Calculated properties

crystal & functional & remark & result & measured \\
\hline
P4mm BaTiO3(110) on R-3m SrZrN2(10-14) & r²SCAN+rVV10 & - & work per unit area to separate the interface into two free surfaces 1.39 J/m^2; shortest distance across the interface 1.83 Å; dipole-induced potential shift at the interface 0.77 eV & - \\
Tl (0001)/GeO$_2$ (110) (rutile structure) interface & r²SCAN+rVV10 & - & equilibrium interface separation d$_{eq}$ 2.04 Å & - \\
Al (110) on a rhombohedral LaAlO$_3$ (10$\bar{1}$4) substrate & r²SCAN+rVV10 & this method failed a lab check: work of separation & work per unit area to separate the interface into two free surfaces 1.73 J/m^2 & - \\
Li(110) on B-ended Ta2B(001) (CuAl2 structure) & r²SCAN+rVV10 & - & reversible work per unit area to separate the interface into two free surfaces 2.32 J/m^2; work of adhesion (capped at twice the metal surface energy) 1.10 J/m^2; contact angle 0 °; equilibrium interface separation d$_{eq}$ 1.65 Å & - \\
film of ScRh on BP (001) & r2SCAN meta-GGA & - & interface energy 0.83 J/m^2 & - \\
P-4m2 AlGaAs2(100) [zincblende (110)] on P-4m2 AlInP2(112) [zincblende (110)], fit 3 & r²SCAN+rVV10 with dielectric-dependent hybrid r²SCAN band edges & not checked against measurements & VBM of AlGaAs$_2$ relative to AlInP$_2$ 0.43 eV; CBM of AlGaAs$_2$ relative to AlInP$_2$ -0.08 eV & - \\
cubic ZrO$_2$ (111) on a single-layer HfS$_2$ substrate & r²SCAN+rVV10 & this method missed its lab check & film electronic permittivity (out-of-plane) 5.34 & - \\
ScB$_2$ (10$\bar{1}$1) on a GeSe (100) substrate & r²SCAN+rVV10 & - & shortest distance across the interface 2.05 Å; dipole-induced potential shift at the interface -0.21 eV & - \\
Ru on InP(110) & r²SCAN with HSE06 band edges & this method failed a lab check: a barrier's change between two contacts on one III–V crystal; this method failed a lab check: a barrier's change between two nitrides or other such compounds on Si or Ge & n-type Schottky barrier height 0.06 eV; p-type Schottky barrier height 1.28 eV & Ru on InP: Schottky barrier for holes = 0.57 eV (in air) \\
interface of ZnSe with Ge on GaAs(110) & HSE06+SOC & - & VBM of ZnSe relative to Ge -1.555 eV; calculated E$_g$(ZnSe) 2.318 eV; calculated E$_g$(Ge) 0.711 eV & the interface of Ge with ZnSe: valence band offset = 1.52 eV (Ge's edge is the higher, (110) face, crystalline Ge on ZnSe(110), photoemission) \\
Cu3Au(111) on LaOBr(001) (matlockite structure) & r²SCAN+rVV10 & - & equilibrium interface separation d$_{eq}$ 2.95 Å & - \\
Ta (110)/N-ended Ta$_2$N ($\bar{1}$2$\bar{1}$1) (ε-Fe2N type) interface & r²SCAN+rVV10 & - & reversible work per unit area to separate the interface into two free surfaces 4.62 J/m^2; work of adhesion (capped at twice the metal surface energy) 4.62 J/m^2; contact angle 52 °; equilibrium interface separation d$_{eq}$ 1.24 Å & - \\
film of PdCu$_3$ on SiGe (110) & r2SCAN meta-GGA & - & interface energy 0.21 J/m^2 & - \\
LaVO$_4$ (001) deposited on YPtSb (110) & r²SCAN+rVV10 with HSE06 band edges & - & VBM of LaVO$_4$ relative to YPtSb -4.61 eV; CBM of LaVO$_4$ relative to YPtSb -0.13 eV & - \\
LaZn$_5$ (10$\bar{1}$0) on a ZrSi (111) substrate & r²SCAN+rVV10 & - & work per unit area to separate the interface into two free surfaces 2.30 J/m^2; shortest distance across the interface 2.32 Å; work function difference (LaZn$_5$ minus ZrSi) -0.19 eV & - \\
KLaO$_2$ (0001) deposited on hexagonal Si$_3$N$_4$ (0001) & r²SCAN+rVV10 with HSE06 band edges & - & VBM of KLaO$_2$ relative to Si$_3$N$_4$ -0.97 eV; CBM of KLaO$_2$ relative to Si$_3$N$_4$ -1.63 eV & - \\
Mg$_2$GeO$_4$ (110) deposited on KNbO$_3$ (010) & r²SCAN+rVV10 with HSE06 band edges & - & VBM of Mg$_2$GeO$_4$ relative to KNbO$_3$ -0.13 eV; CBM of Mg$_2$GeO$_4$ relative to KNbO$_3$ 1.83 eV & - \\
CuAu (101)/N-ended TaN (0001) (tungsten carbide structure) interface & r²SCAN+rVV10 & - & reversible work per unit area to separate the interface into two free surfaces 1.98 J/m^2; work of adhesion (capped at twice the metal surface energy) 1.98 J/m^2; contact angle 66 °; equilibrium interface separation d$_{eq}$ 1.89 Å & - \\
LaSe (100) on a BaSiF$_6$ (10$\bar{1}$0) substrate & r²SCAN+rVV10 & this method failed a lab check: work of separation & work per unit area to separate the interface into two free surfaces 0.32 J/m^2 & - \\
Dy$_2$O$_3$ (110) on a SnSe (010) [Cmcm] substrate & r²SCAN+rVV10 & - & work per unit area to separate the interface into two free surfaces 0.74 J/m^2; shortest distance across the interface 2.21 Å; dipole-induced potential shift at the interface -1.28 eV & - \\
MoSi2 on BeTe(110) & r2SCAN meta-GGA & - & interface energy 2.09 J/m^2 & - \\
interface of ZnO with Mg$_{0.0625}$Cd$_{0.0625}$Zn$_{0.875}$O on ZnO(0001) & HSE06+SOC & - & CBM of Mg$_{0.0625}$Cd$_{0.0625}$Zn$_{0.875}$O relative to ZnO -0.053 eV; calculated E$_g$(ZnO) 2.472 eV; calculated E$_g$(Mg$_{0.0625}$Cd$_{0.0625}$Zn$_{0.875}$O) 2.428 eV & - \\
I4/mmm Pt2Si(100) on Cc BiScO3(010) & r²SCAN+rVV10 & - & shortest distance across the interface 1.68 Å & - \\
BP (110) with a Ti$_5$Si$_4$ (101) overlayer & r²SCAN+rVV10 with HSE06 band edges & this method failed a lab check: a barrier's change between two metals on one substrate & n-type Schottky barrier height 0.99 eV; p-type Schottky barrier height 0.96 eV & - \\